| crystal | space group | system | method | closest Mo···Mo contact [Å] | minimum Mo–Ni nearest-neighbor distance [Å] | minimum Mo–Al nearest-neighbor distance [Å] | closest Ni···Ni contact [Å] | minimum Ni–Al nearest-neighbor distance [Å] | closest Al···Al contact [Å] |
|---|---|---|---|---|---|---|---|---|---|
| intermetallic NiAl | Pm3̄m, cubic | randomly distributed substitutional Mo on Ni sites, 6% of Ni sites, equivalent to 2.8 per 100 total lattice sites | GGA-PBEsol | 2.46 | 2.81 | 2.48 | 2.76 | 2.39 | 2.70 |